Calculated properties

[HSE] Mg₂Sc₃Ni₂, (110) slab, ca. 11 Å thick, in the ordered crystal's own setting, outermost Mg sites occupied by Cd: calculated band gap = 0.00 eV
[r²SCAN] Sc₂GaAl₂N₅ in R3̄m, #166, C incorporated on the N sublattice (C(N)) (next to 3 Ga and 3 Sc), C doping level: 5%: lattice constant a = 3.036 Å, lattice constant c = 36.83 Å, mean distance from the doped site to its 6 nearest neighbours = 2.159 Å, change in volume per atom = 0.710 %
[HSE] Ba₂Se₃ in P1̄, #2, (001) facet, t_film = 13.0 Å: ionization potential = 4.89 eV
[GGA-PBEsol] MgNiO₃ in R3̄, #148 (remark: doubtful): mean electron mass = 4.07 electron masses
[GGA-PBEsol] Bi₂InSbTe₆ in Imm2, #44: lattice constant a = 4.422 Å, lattice constant b = 6.337 Å, lattice constant c = 22.46 Å, density = 7.493 g/cm³, mean distance to the nearest neighbour = 3.087 Å, shortest distance between two atoms = 3.021 Å
[HSE] osbornite (TiN), Re incorporated on the Ti sublattice (Re(Ti)), site fraction 1/16: density of states within about 0.4 eV of the Fermi level = 0.333 states/eV per atom
[MACE-MPA-0 (machine-learned potential)] Pb₃Sn₂HgTe₆ in P1̄, #2, Bi incorporated on the Te sublattice (Bi(Te)) (next to 3 Pb and 3 Sn), site fraction 1/18: substitution energy = 1.01 eV
[r2SCAN+D4] KCuF3 in Pm-3m, neutral Cu vacancy, 40-atom cell, from the pure elements: defect formation energy = 2.07 eV
[GGA-PBEsol] IrInO₄ in P2₁/c, #14, (001) facet, t_film = 7.8 Å: density of states within about 0.2 eV of the Fermi level = 0.456 states/eV per atom
[r²SCAN] CaCu2As2 in P4/nmm, (100) surface, 8.2 Å film: mean distance to the nearest neighbour = 2.537 Å, distance between the film's outermost nuclei = 6.924 Å, shortest distance between two atoms = 2.386 Å
[HSE] Hf₂Mn₃Ga in P6₃/mmc, #194, (101̄0) facet, t_film = 4.2 Å: calculated band gap = 0.00 eV
[HSE] SrLu₂O₄ in Cmcm, #63: lattice constant a = 3.304 Å, lattice constant b = 10.94 Å, lattice constant c = 10.99 Å